DFT results

formula & case & method & remark & bond dissociation energy D_0 [eV] \\
\hline
gas-phase dissociation SiMe2I2 → SiMeI2 + CH3 & - & B2GP-PLYP-D3(BJ)//ωB97X-D3(BJ) & not checked against measurements & 3.68 \\
the gas-phase dissociation NiPr2 → CH3CHNCH(CH3)2 + CH3 & parent molecule: diisopropylaminyl radical & CCSD(T)//ωB97X-D3(BJ) & not checked against measurements & 0.74 \\
gas-phase dissociation GaH2(OMe) → GaH2 + OCH3 & - & ωB97M-V//ωB97X-D3(BJ) & not checked against measurements & 3.94 \\
the gas-phase dissociation Ru(CO)3(OH2) → Ru(CO)2(OH2) + CO & - & ωB97M-V//ωB97X-D3(BJ) & not checked against measurements & 1.44 \\
the gas-phase dissociation LaI2 → LaI + I & - & PBE0-D3(BJ)//ωB97X-D3(BJ) & not checked against measurements; includes a large, rough spin-orbit shift; a ground state's spin is unsure & 3.82 \\
MoSCl$_4$ → MoSCl$_3$ + Cl (gas phase) & - & PBE0-D3(BJ)//ωB97X-D3(BJ) & not checked against measurements & 2.17 \\
gas-phase dissociation EtCpH → C5H5 (SMILES [C]1=CC=CC1) + C2H5 & parent molecule: 1-ethylcyclopentadiene & PBE0-D3(BJ)//ωB97X-D3(BJ) & not checked against measurements & 4.43 \\
the gas-phase dissociation Ir(Me-amd)(cod) → Ir(cod) + Me-amd & Me-amd: N,N'-dimethylacetamidinato, cod: 1,5-cyclooctadiene & ωB97M-V//ωB97X-D3(BJ) & not checked against measurements & 4.83 \\
the gas-phase dissociation Ru(CO)(PF3) → Ru(PF3) + CO & - & ωB97M-V//ωB97X-D3(BJ) & not checked against measurements; unsure, as CCSD(T) disagrees; a ground state's spin is unsure & 1.56 \\
CoOCl → CoCl + O (gas phase) & - & B2GP-PLYP-D3(BJ)//ωB97X-D3(BJ) & not checked against measurements; spin-contaminated; an electronic state is unsure & 4.83 \\
gas-phase dissociation PEt3 → PEt2 + C2H5 & - & B2GP-PLYP-D3(BJ)//ωB97X-D3(BJ) & not checked against measurements & 2.92 \\
HfHF → HfF + H (gas phase) & - & r2SCAN-D4//ωB97X-D3(BJ) & not checked against measurements & 2.81 \\